First-principles data

Task: estimate the DFT-PBEsol result for a (110) film of FeCoZn (about 10 Å thick, with Ir for the outermost Co).
Answer: density of states N(E) averaged over approximately E_F ± 0.2 eV 0.703 states/eV per atom, near-E_F spin polarization -24.04 % and largest single-site spin moment (m_max) 2.627 Bohr magnetons

Q: What does hybrid DFT (HSE06) give for the orthorhombic TiMo(010) surface in Pmmn, orthorhombic (film thickness 7.9 Å)?
A: The density of states N(E) averaged over approximately E_F ± 0.2 eV is 0.660 states/eV per atom.

Task: estimate the DFT (r2SCAN) result for the rhombohedral NiCu(10-11) surface in R-3m, rhombohedral (film thickness 4.3 Å).
Answer: density of states N(E) averaged over approximately E_F ± 0.2 eV 0.636 states/eV per atom, near-E_F spin polarization -48.89 % and largest single-site spin moment (m_max) 0.869 Bohr magnetons

Q: What does r²SCAN+D3(BJ)-ATM+SOC give for rhombohedral InGa4P2Sb3 in R3m, rhombohedral?
A: The density of states N(E) averaged over approximately E_F ± 0.2 eV is 0.018 states/eV per atom.

Task: estimate the DFT-PBEsol result for a (10-10) surface slab of Ca3IrAl3Si2 (roughly 12 angstroms thick, using the ordered phase's crystallographic axes).
Answer: density of states N(E) averaged over approximately E_F ± 0.2 eV 0.613 states/eV per atom

Q: What does hybrid DFT (HSE06) give for the tetragonal Co3Pd(100) surface in I4/mmm, tetragonal (film thickness 7.2 Å) (remark: doubtful: the run may have ended in a false, metastable or unconverged electronic or spin state)?
A: The density of states N(E) averaged over approximately E_F ± 0.2 eV is 0.254 states/eV per atom, the near-E_F spin polarization is -18.95 % and the largest single-site spin moment (m_max) is 2.262 Bohr magnetons.

Task: estimate the DFT (r2SCAN) result for the rhombohedral TaMo6(0001) surface in R-3m, rhombohedral (film thickness 19.1 Å).
Answer: density of states N(E) averaged over approximately E_F ± 0.2 eV 0.625 states/eV per atom

Task: estimate the DFT (r2SCAN) result for the hexagonal MoNi3(10-10) surface in P63/mmc, hexagonal (film thickness 8.7 Å).
Answer: density of states N(E) averaged over approximately E_F ± 0.2 eV 0.790 states/eV per atom

Task: estimate the DFT-PBEsol result for cubic RhCoZnSn in F-43m, cubic.
Answer: density of states N(E) averaged over approximately E_F ± 0.2 eV 0.630 states/eV per atom, average electron speed at the Fermi level 3.263 10⁵ m/s, near-E_F spin polarization 22.56 % and largest single-site spin moment (m_max) 0.211 Bohr magnetons

Q: What does hybrid DFT (HSE06) give for Sr3InAlSi2 in Imm2?
A: The density of states N(E) averaged over approximately E_F ± 0.2 eV is 0.235 states/eV per atom.

Q: What does PBEsol+SOC give for the tetragonal IrCo4(110) surface in I4/m, tetragonal (film thickness 7.9 Å)?
A: The density of states N(E) averaged over approximately E_F ± 0.2 eV is 1.591 states/eV per atom, the largest single-site spin moment (m_max) is 1.919 Bohr magnetons and the largest orbital moment magnitude on any atom is 0.124 Bohr magnetons.

Q: What does hybrid DFT (HSE06) give for the tetragonal ZrTi4(001) surface in I4/m, tetragonal (film thickness 8.3 Å)?
A: The density of states N(E) averaged over approximately E_F ± 0.2 eV is 1.206 states/eV per atom.

Task: estimate the DFT-PBEsol result for a (101) film of Th2Ge (about 12 Å thick, with Zn for the outermost Ge).
Answer: density of states N(E) averaged over approximately E_F ± 0.2 eV 1.192 states/eV per atom

Task: estimate the DFT-PBEsol result for the monoclinic Ce4N2Se3(010) surface in C2/c, monoclinic (film thickness 9.9 Å).
Answer: density of states N(E) averaged over approximately E_F ± 0.2 eV 2.872 states/eV per atom, near-E_F spin polarization 89.14 % and largest single-site spin moment (m_max) 0.730 Bohr magnetons

Task: estimate the DFT-PBEsol result for the monoclinic MgLa2Co2(100) surface in C2/m, monoclinic (film thickness 8.7 Å).
Answer: density of states N(E) averaged over approximately E_F ± 0.2 eV 0.821 states/eV per atom

Q: What does DFT (LDA) give for tetragonal NiGe4 in P4/nbm, tetragonal (remark: doubtful)?
A: The density of states N(E) averaged over approximately E_F ± 0.2 eV is 0.361 states/eV per atom.

Task: estimate the HSE12s result for the tetragonal HfPd2Au(110) surface in P4/mmm, tetragonal (film thickness 4.8 Å) (remark: doubtful).
Answer: density of states N(E) averaged over approximately E_F ± 0.2 eV 0.396 states/eV per atom

Task: estimate the DFT (LDA) result for the orthorhombic TaAu5(010) surface in Amm2, orthorhombic (film thickness 8.4 Å) (remark: doubtful: the cells may differ in a second way, such as a distortion that only some of them made, so their differences needn't come from the stated change).
Answer: density of states N(E) averaged over approximately E_F ± 0.2 eV 0.460 states/eV per atom

Q: What does DFT (LDA) give for a sheet of Lu2SnCl2 in P-3m1 (1 layer)?
A: The density of states N(E) averaged over approximately E_F ± 0.2 eV is 0.295 states/eV per atom.

Q: What does DFT (r2SCAN) give for tetragonal Mn3Fe in I4/mmm, tetragonal (remark: doubtful)?
A: The density of states N(E) averaged over approximately E_F ± 0.2 eV is 0.726 states/eV per atom, the near-E_F spin polarization is -15.42 % and the largest single-site spin moment (m_max) is 2.467 Bohr magnetons.

Q: What does r²SCAN+SOC give for the tetragonal Zr8Bi(001) surface in I4/mmm, tetragonal (film thickness 4.2 Å) (remark: doubtful)?
A: The density of states N(E) averaged over approximately E_F ± 0.2 eV is 0.898 states/eV per atom.

Q: What does hybrid DFT (HSE06) give for the tetragonal ScGeTe(100) surface in P4/nmm, tetragonal (film thickness 5.7 Å) (remark: doubtful)?
A: The density of states N(E) averaged over approximately E_F ± 0.2 eV is 0.406 states/eV per atom.

Q: What does r²SCAN+rVV10 give for the (100) surface of TiVGe in P4/nmm (10.6 Å film)?
A: The density of states N(E) averaged over approximately E_F ± 0.2 eV is 0.837 states/eV per atom.

Q: What does hybrid DFT (HSE06) give for the tetragonal Au2AgAl(110) surface in P4/mmm, tetragonal (film thickness 8.7 Å) (remark: doubtful)?
A: The density of states N(E) averaged over approximately E_F ± 0.2 eV is 0.285 states/eV per atom.

Q: What does PBEsol+SOC give for the (0001) surface of MnFe2Ni2 in R-3m (4.0 Å film)?
A: The density of states N(E) averaged over approximately E_F ± 0.2 eV is 1.337 states/eV per atom, the largest single-site spin moment (m_max) is 3.515 Bohr magnetons and the largest orbital moment magnitude on any atom is 0.118 Bohr magnetons.

Task: estimate the hybrid DFT (HSE06) result for a (101) surface slab of EuRu2As2 (~8 Å thick, outermost As replaced by P).
Answer: density of states N(E) averaged over approximately E_F ± 0.2 eV 0.470 states/eV per atom, near-E_F spin polarization 33.86 % and largest single-site spin moment (m_max) 6.963 Bohr magnetons

Q: What does HISS give for a (100) surface slab of PdAu4Ag3 (approximately 10 Å in thickness, {110}-oriented in the parent tetragonal frame, copper in place of the outermost silver)?
A: The density of states N(E) averaged over approximately E_F ± 0.2 eV is 0.197 states/eV per atom.

Task: estimate the HISS result for a (101) surface slab of TaAu (~12 Å slab cut parallel to {111} of the cubic parent structure, with Zr occupying the outermost Ta sites).
Answer: density of states N(E) averaged over approximately E_F ± 0.2 eV 0.519 states/eV per atom

Q: What does BLYP give for the (110) surface of Ir5Rh in Amm2 (3.5 Å film)?
A: The density of states N(E) averaged over approximately E_F ± 0.2 eV is 1.532 states/eV per atom.

Task: estimate the DFT-PBEsol result for the hexagonal Pd2AuZn6(10-10) surface in P-62m, hexagonal (film thickness 19.1 Å).
Answer: density of states N(E) averaged over approximately E_F ± 0.2 eV 0.329 states/eV per atom

Task: estimate the hybrid DFT (HSE06) result for the hexagonal NbRuGe(11-20) surface in P-6m2, hexagonal (film thickness 10.6 Å).
Answer: density of states N(E) averaged over approximately E_F ± 0.2 eV 0.582 states/eV per atom

Q: What does DFT (LDA) give for the trigonal Rh2In3(0001) surface in P-3m1, trigonal (film thickness 5.5 Å)?
A: The density of states N(E) averaged over approximately E_F ± 0.2 eV is 0.490 states/eV per atom.